## Mg4PdSn [C2/c]
r2SCAN meta-GGA results
reflectance (450 nm): 69 %
reflectance (550 nm): 68 %
reflectance (633 nm): 69 %
reflectance (650 nm): 69 %